DFT results

| Compound | Symmetry | Functional | Result |
|---|---|---|---|
| TlSmMo2O8 | P4/nnc | r²SCAN | Mo 4d PDOS per atom integrated over occupied states 3.4; centroid of the occupied Mo 4d PDOS (E_VBM = 0) -3.87 eV; O 2p PDOS per atom integrated over occupied states 4.7; centroid of the occupied O 2p PDOS (E_VBM = 0) -2.15 eV |
| monoclinic Sn2Cu3Sr | C2/m, no. 12 | r²SCAN | Cu 3d PDOS per atom integrated over occupied states 9.8; band center ε_3d − E_F of occupied Cu states -3.16 eV; Sn 5s PDOS per atom integrated over occupied states 1.6; band center ε_5s − E_F of occupied Sn states -7.54 eV; Sn 5p PDOS per atom integrated over occupied states 3.5; band center ε_5p − E_F of occupied Sn states -2.69 eV |
| rhombohedral Nb3ZrO6 | R-3, no. 148 | r²SCAN | Zr 4d PDOS per atom integrated over occupied states 1.8; centroid of the occupied Zr 4d PDOS (E_VBM = 0) -5.88 eV; Nb 4d PDOS per atom integrated over occupied states 3.3; centroid of the occupied Nb 4d PDOS (E_VBM = 0) -2.89 eV; O 2p PDOS per atom integrated over occupied states 4.9; centroid of the occupied O 2p PDOS (E_VBM = 0) -5.07 eV |
| orthorhombic Fe5ErP3 | Pnma, no. 62 | r²SCAN | Er 5d PDOS per atom integrated over occupied states 2.5; Fe 3d PDOS per atom integrated over occupied states 6.8; band center ε_3d − E_F of occupied Fe states -3.03 eV; P 3p PDOS per atom integrated over occupied states 3.9; band center ε_3p − E_F of occupied P states -5.20 eV |
| Ca2CdSb2 | Cmc21 | r2SCAN+rVV10 | Cd 4d PDOS per atom integrated over occupied states 10; centroid of the occupied Cd 4d PDOS (E_VBM = 0) -9.32 eV; Sb 5s PDOS per atom integrated over occupied states 1.8; centroid of the occupied Sb 5s PDOS (E_VBM = 0) -9.24 eV; Sb 5p PDOS per atom integrated over occupied states 4.8; centroid of the occupied Sb 5p PDOS (E_VBM = 0) -2.18 eV |
| triclinic Ag10Ge3S11 | P-1, no. 2 | r²SCAN | Ag 4d PDOS per atom integrated over occupied states 9.8; centroid of the occupied Ag 4d PDOS (E_VBM = 0) -3.39 eV; Ge 4s PDOS per atom integrated over occupied states 1.2; centroid of the occupied Ge 4s PDOS (E_VBM = 0) -10.54 eV; Ge 4p PDOS per atom integrated over occupied states 2.2; S 3p PDOS per atom integrated over occupied states 4.7 |
| Eu2Mg(BO3)2 | C2/m | r²SCAN | O 2p PDOS per atom integrated over occupied states 5.0; centroid of the occupied O 2p PDOS (E_VBM = 0) -6.85 eV |
| monoclinic AlGa2Hf2 | C2/m, no. 12 | r²SCAN | Hf 5d PDOS per atom integrated over occupied states 3.1; band center ε_5d − E_F of occupied Hf states -2.02 eV; Ga 4s PDOS per atom integrated over occupied states 1.0; band center ε_4s − E_F of occupied Ga states -7.27 eV; Ga 4p PDOS per atom integrated over occupied states 2.4; band center ε_4p − E_F of occupied Ga states -3.28 eV |
| tetragonal GaCu5BaP2 | P4/mmm, no. 123 | r²SCAN | Ga 4p PDOS per atom integrated over occupied states 2.8; band center ε_4p − E_F of occupied Ga states -3.97 eV; P 3p PDOS per atom integrated over occupied states 4.4; band center ε_3p − E_F of occupied P states -3.62 eV |
| hexagonal Co3DyB2 | P6/mmm, no. 191 | r²SCAN | Dy 5d PDOS per atom integrated over occupied states 2.3; band center ε_5d − E_F of occupied Dy states -2.90 eV; Co 3d PDOS per atom integrated over occupied states 7.8; band center ε_3d − E_F of occupied Co states -2.15 eV; B 2p PDOS per atom integrated over occupied states 2.6; band center ε_2p − E_F of occupied B states -3.92 eV |
| TlBaSrYCu2O7 | Pm | r2SCAN+U | Y 4d PDOS per atom integrated over occupied states 1.2; centroid of the occupied Y 4d PDOS (E_VBM = 0) -3.41 eV; Cu 3d PDOS per atom integrated over occupied states 9.2; centroid of the occupied Cu 3d PDOS (E_VBM = 0) -3.87 eV; O 2p PDOS per atom integrated over occupied states 5.1; centroid of the occupied O 2p PDOS (E_VBM = 0) -2.38 eV |
| trigonal TaPaBaS6 | P-31c, no. 163 | r2SCAN+rVV10 | Ba 5p PDOS per atom integrated over occupied states 6.0; centroid of the occupied Ba 5p PDOS (E_VBM = 0) -12.09 eV; Pa 6d PDOS per atom integrated over occupied states 2.7; Pa 5f PDOS per atom integrated over occupied states 1.7; centroid of the occupied Pa 5f PDOS (E_VBM = 0) -0.98 eV; Ta 5d PDOS per atom integrated over occupied states 3.4 |
| rhombohedral Np3Tl3NaS8 | R-3m, no. 166 | r2SCAN+rVV10 | S 3p PDOS per atom integrated over occupied states 4.5; centroid of the occupied S 3p PDOS (E_VBM = 0) -2.07 eV |
| orthorhombic Co2ScCP | Cmcm, no. 63 | r²SCAN | Sc 3d PDOS per atom integrated over occupied states 1.9; Co 3d PDOS per atom integrated over occupied states 7.9; band center ε_3d − E_F of occupied Co states -2.76 eV; C 2p PDOS per atom integrated over occupied states 3.3; band center ε_2p − E_F of occupied C states -4.55 eV; P 3p PDOS per atom integrated over occupied states 3.7 |
| monoclinic Sr5RaO6 | C2/m, no. 12 | r²SCAN | O 2p PDOS per atom integrated over occupied states 5.4; centroid of the occupied O 2p PDOS (E_VBM = 0) -0.95 eV |
| orthorhombic TaRb5S4F2 | Amm2, no. 38 | r2SCAN+rVV10 | F 2p PDOS per atom integrated over occupied states 5.9; centroid of the occupied F 2p PDOS (E_VBM = 0) -2.56 eV |
| triclinic C15H14N2OSe | P-1, no. 2 | r2SCAN+rVV10 | N 2p PDOS per atom integrated over occupied states 2.8; centroid of the occupied N 2p PDOS (E_VBM = 0) -6.96 eV; Se 4p PDOS per atom integrated over occupied states 4.4; centroid of the occupied Se 4p PDOS (E_VBM = 0) -1.61 eV |
| orthorhombic InAg3La2 | Fmmm, no. 69 | r²SCAN | La 5d PDOS per atom integrated over occupied states 2.3; band center ε_5d − E_F of occupied La states -1.95 eV; La 4f PDOS per atom integrated over occupied states 0.2; band center ε_4f − E_F of occupied La states -1.44 eV; Ag 4d PDOS per atom integrated over occupied states 9.8; band center ε_4d − E_F of occupied Ag states -4.93 eV |
| Mn2Ni3As | R-3m | r²SCAN | As 4p PDOS per atom integrated over occupied states 3.9; band center ε_4p − E_F of occupied As states -5.55 eV |
| orthorhombic RuMn2Ti3Si3 | Amm2, no. 38 | r²SCAN | Si 3p PDOS per atom integrated over occupied states 3.1; band center ε_3p − E_F of occupied Si states -3.66 eV |
| SiP4H8 | P21/c | r2SCAN+rVV10 | Si 3p PDOS per atom integrated over occupied states 2.4; P 3p PDOS per atom integrated over occupied states 3.5; centroid of the occupied P 3p PDOS (E_VBM = 0) -2.55 eV; H 1s PDOS per atom integrated over occupied states 1.0; centroid of the occupied H 1s PDOS (E_VBM = 0) -5.52 eV |
| triclinic C12H12Cl3FN4O3S | P1, no. 1 | r2SCAN+rVV10 | N 2p PDOS per atom integrated over occupied states 3.9; centroid of the occupied N 2p PDOS (E_VBM = 0) -5.24 eV; S 3p PDOS per atom integrated over occupied states 1.3; centroid of the occupied S 3p PDOS (E_VBM = 0) -6.15 eV; Cl 3p PDOS per atom integrated over occupied states 5.0; centroid of the occupied Cl 3p PDOS (E_VBM = 0) -2.99 eV |
| HgZnGeS4 | I-4 | r²SCAN | Ge 4p PDOS per atom integrated over occupied states 2.2; S 3p PDOS per atom integrated over occupied states 4.8; centroid of the occupied S 3p PDOS (E_VBM = 0) -2.57 eV |
| paracelsian-type Ga2SrSi2O8 | - | r²SCAN | Ga 4s PDOS per atom integrated over occupied states 0.5; centroid of the occupied Ga 4s PDOS (E_VBM = 0) -5.97 eV; Ga 4p PDOS per atom integrated over occupied states 0.8; centroid of the occupied Ga 4p PDOS (E_VBM = 0) -3.48 eV; Si 3p PDOS per atom integrated over occupied states 0.9; centroid of the occupied Si 3p PDOS (E_VBM = 0) -3.63 eV |
| orthorhombic Ir5MoTi6 | Cmmm, no. 65 | r²SCAN | Ti 3d PDOS per atom integrated over occupied states 2.8; band center ε_3d − E_F of occupied Ti states -3.08 eV; Mo 4d PDOS per atom integrated over occupied states 5.6; band center ε_4d − E_F of occupied Mo states -2.41 eV; Ir 5d PDOS per atom integrated over occupied states 8.0; band center ε_5d − E_F of occupied Ir states -3.99 eV |
| monoclinic Zn4Au2Zr3 | C2/m, no. 12 | r²SCAN | Zr 4d PDOS per atom integrated over occupied states 3.5; band center ε_4d − E_F of occupied Zr states -2.11 eV; Au 5d PDOS per atom integrated over occupied states 9.6; band center ε_5d − E_F of occupied Au states -5.30 eV; Zn 3d PDOS per atom integrated over occupied states 9.9; band center ε_3d − E_F of occupied Zn states -7.49 eV |
| rhombohedral CuPt2Ni | R-3m, no. 166 | r²SCAN | Ni 3d PDOS per atom integrated over occupied states 8.7; band center ε_3d − E_F of occupied Ni states -2.28 eV; Pt 5d PDOS per atom integrated over occupied states 9.0; band center ε_5d − E_F of occupied Pt states -3.75 eV; Cu 3d PDOS per atom integrated over occupied states 9.8; band center ε_3d − E_F of occupied Cu states -2.54 eV |
| monoclinic CmMoO4Cl | Pc, no. 7 | r²SCAN | per-atom curium 6d orbital population (occupied states) 1.1; occupied Cm 6d band center relative to the VBM -3.02 eV; per-atom curium 5f orbital population (occupied states) 7.1; occupied Cm 5f band center relative to the VBM -1.00 eV; Mo 4d PDOS per atom integrated over occupied states 3.3; centroid of the occupied Mo 4d PDOS (E_VBM = 0) -4.56 eV |
| Tl2Cr2O7 | P-1 | r²SCAN | O 2p PDOS per atom integrated over occupied states 4.6; centroid of the occupied O 2p PDOS (E_VBM = 0) -2.57 eV |
| tetragonal AlGa2Zr2 | P4/mbm, no. 127 | r²SCAN | Al 3p PDOS per atom integrated over occupied states 2.2; band center ε_3p − E_F of occupied Al states -3.53 eV |
| tetragonal Bi2RhY | P4/nmm, no. 129 | r2SCAN+rVV10 | Bi 6p PDOS per atom integrated over occupied states 3.3; band center ε_6p − E_F of occupied Bi states -3.25 eV |
| orthorhombic Ga6AuPd5 | Cmmm, no. 65 | r²SCAN | Pd 4d PDOS per atom integrated over occupied states 9.3; band center ε_4d − E_F of occupied Pd states -3.64 eV; Au 5d PDOS per atom integrated over occupied states 9.5; band center ε_5d − E_F of occupied Au states -5.57 eV; Ga 4s PDOS per atom integrated over occupied states 1.1; band center ε_4s − E_F of occupied Ga states -7.27 eV |